Computed values

h-boron nitride, (N$_{\mathrm{B}}$ + H$_{\mathrm{i}}$) complex, at the measured lattice, charge -2, spin 1/2, about C1 symmetry, nucleus: N with 1 N at 1.35 Å and 2 B at 1.50 to 1.56 Å, part of the defect and with the most spin / DD-PBE0 on HSE06 geometries / a$_{iso}$(¹⁴N) 25.8 MHz / ¹⁴N dipolar HFCC A$_{dip}$ (A∥ = A$_{iso}$ + 2A_dip) 29.0 MHz / ¹⁴N nuclear quadrupole coupling constant 3.70 MHz / Voronoi spin population of the atom 0.518 electrons